DFT results

According to r2SCAN, Cu7Ge in Fm-3m has a width of the photon-energy range with indefinite permittivity of 0.00 eV, a CIELAB chroma C*$_{ab}$ of 3, a lightness in CIE L*a*b* colour space of 86, an a* (CIE 1976 L*a*b*) of 2, a CIELAB b* of 3 and a smallest eigenvalue of the plasma frequency tensor of 6.26 eV.
At the r2SCAN level, LaMnSi in P4/nmm, no. 129 shows a width of the photon-energy range with indefinite permittivity of 0.00 eV, a CIELAB chroma C*$_{ab}$ of 2, a lightness in CIE L*a*b* colour space of 75, an a* (CIE 1976 L*a*b*) of -1, a CIELAB b* of 2 and a smallest eigenvalue of the plasma frequency tensor of 1.09 eV.